Calculated properties

crystal & space group & method & result \\
\hline
Bi11Co2O20 & P1 & r²SCAN+U & incompressibility 46 GPa \\
full-Heusler Li2CaSn & - & r2SCAN meta-GGA & ε_2 at 3 eV excluding the intraband (Drude) term 18; ε_2 at 5 eV excluding the intraband (Drude) term 9.2 \\